orthorhombic GeNi2Si in Pmm2, no. 25, +0.8% axial strain in the [001] direction
functional: DFT (PBEsol)
mean density of states in a window of roughly ±0.2 eV centred on EF: 0.314 states/eV per atom
avg. Fermi velocity vF: 5.933 10⁵ m/s
longitudinal stress in uniaxial tension (+) or compression (−): 2.088 GPa

Ti4Al2CN in P-3m1, +2.25% biaxial strain in the (0001) plane, other dimensions held
functional: SCAN
mean density of states in a window of roughly ±0.2 eV centred on EF: 0.422 states/eV per atom

Fe2CoNi in Pmmm, +2% biaxial strain in the (001) plane
functional: DFT (PBE)
mean density of states in a window of roughly ±0.2 eV centred on EF: 1.056 states/eV per atom
avg. Fermi velocity vF: 2.925 10⁵ m/s
spin polarisation in the vicinity of the Fermi level: -29.41 %
highest spin moment of any atom: 2.391 μB

HfNb3N4 in R-3m
functional: SCAN
mean density of states in a window of roughly ±0.2 eV centred on EF: 0.415 states/eV per atom

rhombohedral CHf4N4Zr in R3m, no. 160
functional: DFT (LDA)
mean density of states in a window of roughly ±0.2 eV centred on EF: 0.313 states/eV per atom

SSeTi, 2D sheet
functional: DFT (r2SCAN)
mean density of states in a window of roughly ±0.2 eV centred on EF: 0.199 states/eV per atom

orthorhombic AlAsS4 in Cmmm, no. 65
functional: PBE+rVV10L
mean density of states in a window of roughly ±0.2 eV centred on EF: 0.473 states/eV per atom

cubic CuY in Pm-3m, no. 221
functional: DFT (PBE)
mean density of states in a window of roughly ±0.2 eV centred on EF: 0.601 states/eV per atom
avg. Fermi velocity vF: 5.691 10⁵ m/s
intraband plasma frequency ωp (isotropic average): 5.070 eV
product of resistivity and electron mean free path, averaged over directions: 11.54 10⁻¹⁶ Ω m²

HfV2O6 in C222, -3% biaxial strain in the (100) plane, other dimensions held
functional: DFT (PBE)
mean density of states in a window of roughly ±0.2 eV centred on EF: 0.240 states/eV per atom
spin polarisation in the vicinity of the Fermi level: 94.95 %
highest spin moment of any atom: 0.932 μB
E(ε) − E(0): 20.68 meV per atom
mean in-plane stress (negative in compression): -5.212 GPa

A15 AlV3
functional: DFT (PBE)
remark: doubtful: the average over energy may be far from the value at the Fermi level itself, and can even change the other way
mean density of states in a window of roughly ±0.2 eV centred on EF: 1.745 states/eV per atom

CaF2-type cobalt disilicide, pressure: 15 GPa
functional: DFT (PBE)
mean density of states in a window of roughly ±0.2 eV centred on EF: 0.325 states/eV per atom
avg. Fermi velocity vF: 7.711 10⁵ m/s

tetragonal AgBr2F2Sb in P4mm, no. 99, under biaxial strain of -0.5% in the (001) plane
functional: PBE+D3(BJ)
mean density of states in a window of roughly ±0.2 eV centred on EF: 0.091 states/eV per atom
E(ε) − E(0): 0.169 meV per atom
mean in-plane stress (negative in compression): -0.401 GPa